First-principles data

## Tl4BaCu3O6 (C2/m)
r²SCAN+U+rVV10 results
calculated density: 7.34 g/cm³

## BiCrBPTe6 (P2_1)
r²SCAN+rVV10 results
calculated density: 6.50 g/cm³
decomposition energy (negative if stable): 123 meV per atom
energy of cohesion: 3.27 eV atom⁻¹
N(E_F): 0.27 per eV per atom

## Ti7Ru4Os5Sb4 (R3m)
DFT (r2SCAN) results
calculated density: 11.14 g/cm³
decomposition energy (negative if stable): 46 meV per atom
energy of cohesion: 6.06 eV atom⁻¹

## Ni11S24 (P2/m)
DFT (r2SCAN) results
calculated density: 4.23 g/cm³
decomposition energy (negative if stable): 20 meV per atom
energy of cohesion: 3.87 eV atom⁻¹
N(E_F): 0.12 per eV per atom

## TiGaSn (P4/mmm)
DFT (r2SCAN) results
calculated density: 6.41 g/cm³
decomposition energy (negative if stable): 91 meV per atom
energy of cohesion: 3.88 eV atom⁻¹
N(E_F): 0.56 per eV per atom

## Sr3VSb3 (Pnma)
DFT (r2SCAN) results
calculated density: 4.64 g/cm³
decomposition energy (negative if stable): 83 meV per atom
energy of cohesion: 3.48 eV atom⁻¹

## LaRhB (Cmmm)
DFT (r2SCAN) results
calculated density: 7.85 g/cm³
decomposition energy (negative if stable): 44 meV per atom
N(E_F): 0.26 per eV per atom

## Li5Cu14Au4As2Cl3 (P4/mmm)
DFT (r2SCAN) results
calculated density: 8.06 g/cm³
decomposition energy (negative if stable): 18 meV per atom
energy of cohesion: 3.60 eV atom⁻¹
N(E_F): 0.25 per eV per atom

## Ba3SrCu2Se4 (P-1)
DFT (r2SCAN) results
calculated density: 5.13 g/cm³
decomposition energy (negative if stable): 55 meV per atom
energy of cohesion: 4.43 eV atom⁻¹
N(E_F): 0.06 per eV per atom

## alpha-Fe2O3
r²SCAN+U+rVV10 results
calculated density: 5.27 g/cm³
experimental value: density = 5.24 g/cm³ (hexagonal)

## Li2Ru2Ge2B (Cmcm)
DFT (r2SCAN) results
calculated density: 7.18 g/cm³
decomposition energy (negative if stable): 102 meV per atom
energy of cohesion: 4.49 eV atom⁻¹
N(E_F): 0.29 per eV per atom

## Rb2Na2InTi4SbTe8 (Cm)
DFT (r2SCAN) results
calculated density: 5.00 g/cm³
decomposition energy (negative if stable): 62 meV per atom
energy of cohesion: 3.40 eV atom⁻¹
N(E_F): 0.15 per eV per atom

## SrCuScF6 (P-1)
DFT (r2SCAN) results
calculated density: 4.30 g/cm³
decomposition energy (negative if stable): 87 meV per atom
energy of cohesion: 5.20 eV atom⁻¹
N(E_F): 0.02 per eV per atom

## MgSe (P4_2/mnm)
DFT (r2SCAN) results
calculated density: 3.13 g/cm³
decomposition energy (negative if stable): 30 meV per atom
energy of cohesion: 3.56 eV atom⁻¹
experimental value: MgSe (cubic): density = 4.2 g/cm³; MgSe (phase not stated): cohesive energy = 662 kJ/mol, or 3.43 eV per atom (heats of formation)

## InAlNbSe5 (P1)
r²SCAN+rVV10 results
calculated density: 5.25 g/cm³
decomposition energy (negative if stable): 75 meV per atom
energy of cohesion: 4.17 eV atom⁻¹

## Nb2MoO6 (P2_1/c)
DFT (r2SCAN) results
calculated density: 5.98 g/cm³
decomposition energy (negative if stable): 45 meV per atom
energy of cohesion: 6.50 eV atom⁻¹

## ZnNbF6 (Pnma)
DFT (r2SCAN) results
calculated density: 4.88 g/cm³
decomposition energy (negative if stable): 34 meV per atom
energy of cohesion: 4.63 eV atom⁻¹

## Cu2Mg2CdNiV4O16 (C2/m)
r²SCAN+U results
calculated density: 4.55 g/cm³

## Ti2MoAl (Fm-3m)
DFT (r2SCAN) results
calculated density: 5.72 g/cm³
energy of cohesion: 5.00 eV atom⁻¹
N(E_F): 0.736 per eV per atom

## Mn13O16(PO4)2 (F222)
r²SCAN+U results
calculated density: 4.61 g/cm³
decomposition energy (negative if stable): 16 meV per atom

## SnMoO5 (Pbcn)
r²SCAN+rVV10 results
calculated density: 5.77 g/cm³
decomposition energy (negative if stable): 54 meV per atom
energy of cohesion: 5.37 eV atom⁻¹

## V3FeCo4 (Im-3m)
r²SCAN+rVV10 results
calculated density: 7.81 g/cm³
decomposition energy (negative if stable): 67 meV per atom
energy of cohesion: 5.07 eV atom⁻¹
N(E_F): 0.75 per eV per atom

## V3CS2 (R-3m)
DFT (r2SCAN) results
calculated density: 5.06 g/cm³
decomposition energy (negative if stable): 137 meV per atom
energy of cohesion: 5.53 eV atom⁻¹
N(E_F): 0.38 per eV per atom

## YZn11 (Pm-3m)
DFT (PBEsol) results
calculated density: 7.36 g/cm³
decomposition energy (negative if stable): -1 meV per atom
N(E_F): 0.22 per eV per atom

## PtRh2Se5 (P-1)
r²SCAN+rVV10 results
calculated density: 8.36 g/cm³
decomposition energy (negative if stable): 61 meV per atom
energy of cohesion: 4.34 eV atom⁻¹
N(E_F): 0.42 per eV per atom

## Nb15Al3Sn2 (R-3)
DFT (r2SCAN) results
calculated density: 7.94 g/cm³
decomposition energy (negative if stable): 25 meV per atom
energy of cohesion: 5.91 eV atom⁻¹
N(E_F): 1.47 per eV per atom

## Hg4InAsSe4 (R3m)
r²SCAN+rVV10 results
calculated density: 7.48 g/cm³
decomposition energy (negative if stable): 77 meV per atom
energy of cohesion: 2.17 eV atom⁻¹
N(E_F): 0.09 per eV per atom

## Sr2YO3 (Immm)
DFT (r2SCAN) results
calculated density: 4.87 g/cm³
decomposition energy (negative if stable): 185 meV per atom
energy of cohesion: 5.63 eV atom⁻¹
N(E_F): 0.07 per eV per atom

## Au3SeF (P3m1)
r²SCAN+rVV10 results
calculated density: 8.40 g/cm³
energy of cohesion: 3.04 eV atom⁻¹

## Ba2CuTaTe5 (Pm)
DFT (r2SCAN) results
calculated density: 6.25 g/cm³
decomposition energy (negative if stable): 77 meV per atom
energy of cohesion: 4.09 eV atom⁻¹
N(E_F): 0.30 per eV per atom

## KSrTiRuO6 (Pmmm)
DFT (r2SCAN) results
calculated density: 5.20 g/cm³
decomposition energy (negative if stable): 13 meV per atom
energy of cohesion: 5.50 eV atom⁻¹

## ScAs3S6 (R-3m)
r²SCAN+rVV10 results
calculated density: 3.95 g/cm³
decomposition energy (negative if stable): 201 meV per atom
energy of cohesion: 3.67 eV atom⁻¹
N(E_F): 0.04 per eV per atom